DFT results

With r2SCAN+rVV10, we obtain for cubic Ge₃P₄ (space group P4̄3m) a density of 4.03 g/cm³, an energy above competing phases of 35 meV/atom and a cohesive energy of 3.75 eV/atom. Calculations on orthorhombic La₃Ni₂Ga₃ (space group Cmcm) with r2SCAN yield a density of 6.97 g/cm³, an energy above competing phases of 63 meV/atom, a cohesive energy of 4.27 eV/atom and a states at Fermi level of 0.74 per eV per atom. Calculations on Sc2CoSi2 (space group C2/m) with r2SCAN yield a density of 4.24 g/cm³, an energy above competing phases of 2 meV/atom, a cohesive energy of 5.24 eV/atom and a states at Fermi level of 0.45 per eV per atom. With r2SCAN+D4, we obtain for hexagonal Te₂Se (space group P6₃mc) a density of 6.02 g/cm³ and an energy above competing phases of 61 meV/atom. Calculations on orthorhombic Ag₂GeS₃ (space group Cmc2₁) with r2SCAN yield a density of 4.76 g/cm³, an energy above competing phases of 5 meV/atom and a cohesive energy of 3.38 eV/atom. In experiments on Ag2GeS3 (Cmc21), the density is 4.828 g/cm³ (orthorhombic, calculated from lattice parameters, X-ray). Calculations on hexagonal Co₂CuSnGe (space group P6̄m2) with r2SCAN+rVV10 yield a density of 8.69 g/cm³, an energy above competing phases of 167 meV/atom, a cohesive energy of 4.22 eV/atom and a states at Fermi level of 0.33 per eV per atom. Calculations on orthorhombic Nd₂Co₂Al (space group Immm) with r2SCAN yield a density of 7.01 g/cm³, an energy above competing phases of 76 meV/atom and a states at Fermi level of 0.56 per eV per atom. With r2SCAN, we obtain for tetragonal ordered Cd₀.₅Zn₀.₅Te (space group I4̄2d) a density of 5.64 g/cm³, an energy above competing phases of 4 meV/atom and a cohesive energy of 2.33 eV/atom. With r2SCAN, we obtain for Ca48Ge7MoO64 (space group Fm-3m) a density of 3.54 g/cm³, an energy above competing phases of 66 meV/atom and a cohesive energy of 5.58 eV/atom. With r2SCAN+rVV10, we obtain for monoclinic CrSbSe₄ (space group C2/m) a density of 5.67 g/cm³, an energy above competing phases of 18 meV/atom, a cohesive energy of 3.36 eV/atom and a states at Fermi level of 0.19 per eV per atom. With r2SCAN, we obtain for rhombohedral CuGePSe (space group R3m) a density of 5.02 g/cm³, an energy above competing phases of 23 meV/atom, a cohesive energy of 3.62 eV/atom and a states at Fermi level of 0.12 per eV per atom. Calculations on rhombohedral Rb₂CeTe₃O₁₂ (space group R3̄m) with r2SCAN yield a density of 5.04 g/cm³, an energy above competing phases of -47 meV/atom and a cohesive energy of 4.29 eV/atom. With r2SCAN+rVV10, we obtain for Cu2ZnSnTeSe3 (space group P1) a density of 5.83 g/cm³, an energy above competing phases of 26 meV/atom and a cohesive energy of 3.40 eV/atom. Calculations on trigonal Ni₂₅Si₉ (space group P3̄) with LDA yield a density of 8.16 g/cm³, an energy above competing phases of 23 meV/atom and a states at Fermi level of 0.55 per eV per atom. Calculations on betaII-Li₂CoSiO₄ with r2SCAN+U yield a density of 3.38 g/cm³ and an energy above competing phases of -31 meV/atom. Calculations on hexagonal MoO₃ (space group P6̄2m) with r2SCAN+U yield a density of 1.33 g/cm³ and an energy above competing phases of 233 meV/atom. When MoO3 (Pnma) is measured, the density is 4.7 g/cm³ (given as relative density). Calculations on tetragonal CaZnF₄ (space group I4₁/a) with r2SCAN yield a density of 3.97 g/cm³, an energy above competing phases of 13 meV/atom and a cohesive energy of 4.58 eV/atom. Calculations on GeIrSe (space group P21) with r2SCAN+rVV10 yield a density of 10.65 g/cm³, an energy above competing phases of 41 meV/atom and a cohesive energy of 5.25 eV/atom. With r2SCAN+rVV10, we obtain for cubic CaPo (space group Fm3̄m) a density of 6.02 g/cm³, an energy above competing phases of -429 meV/atom and a cohesive energy of 3.96 eV/atom. In the lab, CaPo (Fm-3m) shows a density of 6.04 g/cm³ (halite type). With r2SCAN+U, we obtain for AlV3O9 (space group C2/c) a density of 2.84 g/cm³ and an energy above competing phases of 8 meV/atom. With r2SCAN, we obtain for orthorhombic BaSi₆N₈ (space group Imm2) a density of 3.86 g/cm³, an energy above competing phases of -12 meV/atom and a cohesive energy of 5.88 eV/atom. Calculations on orthorhombic NaRhBi (space group Pnma) with r2SCAN yield a density of 8.34 g/cm³, an energy above competing phases of 47 meV/atom, a cohesive energy of 3.19 eV/atom and a states at Fermi level of 0.42 per eV per atom. With r2SCAN, we obtain for tetragonal ordered Mg₀.₈Zn₀.₂S (space group I4̄m2) a density of 2.43 g/cm³, an energy above competing phases of 33 meV/atom and a cohesive energy of 3.81 eV/atom. Calculations on Nb2BeGe (space group P21/m) with r2SCAN yield a density of 7.55 g/cm³, an energy above competing phases of -42 meV/atom, a cohesive energy of 5.64 eV/atom and a states at Fermi level of 0.22 per eV per atom. With optB86b-vdW, we obtain for Ca3PbS4 (space group R-3m) a density of 4.00 g/cm³ and an energy above competing phases of 13 meV/atom. Calculations on monoclinic C₆H₆ON₂S₂ (space group P2₁) with r2SCAN+rVV10 yield a density of 1.64 g/cm³, an energy above competing phases of 271 meV/atom and a cohesive energy of 4.70 eV/atom. With r2SCAN+rVV10, we obtain for rhombohedral HgGa₄As₄S (space group R3m) a density of 5.85 g/cm³, an energy above competing phases of 17 meV/atom and a cohesive energy of 3.23 eV/atom. With r2SCAN, we obtain for C3As4 (space group P-43m) (no spin) a density of 5.85 g/cm³, a cohesive energy of 4.02 eV/atom and a states at Fermi level of 0.057 per eV per atom. Calculations on Cs3AuSn4 (space group Pmmn) with r2SCAN yield a density of 5.07 g/cm³, an energy above competing phases of -44 meV/atom and a cohesive energy of 2.74 eV/atom. With r2SCAN, we obtain for hexagonal NaEuHg₆ (space group P6̄m2) a density of 11.33 g/cm³, an energy above competing phases of 3 meV/atom, a cohesive energy of 1.10 eV/atom and a states at Fermi level of 0.43 per eV per atom. Calculations on TaPd12Sn3 (space group P4/mmm) with r2SCAN yield a density of 11.89 g/cm³, an energy above competing phases of 0 meV/atom, a cohesive energy of 4.67 eV/atom and a states at Fermi level of 0.16 per eV per atom. With r2SCAN, we obtain for rhombohedral CaTa₁₁N₁₂ (space group R32) a density of 13.87 g/cm³, an energy above competing phases of 154 meV/atom, a cohesive energy of 7.35 eV/atom and a states at Fermi level of 0.08 per eV per atom.